monoclinic hafnium oxide, defect pair of W at the Hf position and Si at the Hf position, μ$_{tot}$(q = -2) = 2 μB, μ$_{tot}$(q = -3) = 1 μB, q = -2 in a metastable atomic configuration by DD-r²SCAN (remark: the pair isn't bound at some charges; the host also self-traps holes; such values missed their lab check) -> vertical optical emission energy, defect to valence band, charge -3 before capture 5.09 eV